Simulation summary

HSE06 run on Al2InB3P3Sb3 [P31m, no. 157] finished: shear modulus (Hill average) = 60.97 GPa, Young's modulus (Hill average) = 149.2 GPa, energy of mixing from InBPSb and AlBPSb in the P3m1 structure = -5.346 meV/atom, Poisson's ratio (Hill average) = 0.224, Vickers hardness (empirical estimate) = 9.207 GPa, longitudinal speed of sound in a polycrystal = 6.132 km/s
PET-MAD-S 1.6 (machine-learned potential) run on Al5P2As3 [C2, no. 5], (100)-oriented surface, slab thickness = 8.8 Å finished: surface energy = 1.60 J/m2
PBEsol run on V5W3Pd4 [I4mm, no. 107] finished: energy of formation = -0.05 eV/atom
PBEsol run on Hf4ZrSTe9, neutral vacancy on the Te sublattice (site 4 of 9) in a sheet, calculated in a cell of 30 atoms finished: calculated gap between filled and empty levels = 0.000 eV
MGGAC run on K2SO3 [P-3m1, no. 164], Ra substituting for K (site 3 of 3), substituted fraction x = 1/12 (remark: doubtful: the cell's symmetry or starting geometry may have kept it from a lower structure) finished: calculated widest gap near the Fermi level = 4.967 eV, calculated gap between filled and empty levels = 0.000 eV
SevenNet-l3i5+D3(BJ) (machine-learned potential) run on TiCl3 [C2/c], neutral Cl vacancy (site 1 of 3), 32-atom cell, Ti-rich finished: defect formation energy = 0.74 eV
PBEsol run on CdZn4SSe4 [I-4m2], neutral H interstitial, 30-atom cell (remark: doubtful: the moment doesn't fit the electron count, so bands are partly filled on this k-mesh) finished: net spin moment of the cell = 0.857 μB, largest spin moment on one atom = 0.080 μB
r2SCAN run on NbMo4Cr [P4/mmm, no. 123], (110)-oriented surface, slab thickness = 8.8 Å finished: mean distance to the nearest neighbour = 2.589 Å, distance between the film's outermost nuclei = 6.810 Å, shortest distance between two atoms = 2.430 Å
PBEsol run on LaPdPb [P-62m, no. 189], (10-10)-oriented surface, slab thickness = 13.4 Å finished: density of states within about 0.2 eV of the Fermi level = 0.557 states/eV per atom
TM run on Ti2W2CrMoCo10 [Imm2, no. 44] finished: net moment = 0.19 μB/atom
r2SCAN run on La8As5P [I-4, no. 82], Sb substituting for As (site 2 of 2), with 20% antimony finished: density of states within about 0.4 eV of the Fermi level = 0.770 states/eV per atom
optPBE-vdW run on Sc4Cu2GaAl [R-3m] finished: density of states within about 0.4 eV of the Fermi level = 0.761 states/eV per atom